In3GaNAs3 in R3m, No. 160, at 4 GPa; SCAN+rVV10; density of states within about 0.2 eV of the Fermi level 0.113 states/eV per atom
SnPb2STe2 in Imm2; GGA-PBEsol (remark: doubtful: it relaxed to a cell whose proportions differ from the given one's by over 8%); volume 30.0 Å³/atom
HgBe3S3Te in R3m, No. 160; PET-OMat-S (machine-learned potential); formation energy -0.69 eV/atom
Sr4PBiS in I4mm, at 2 GPa; PBEsol+D3(BJ); mean electron effective mass 0.09 m_e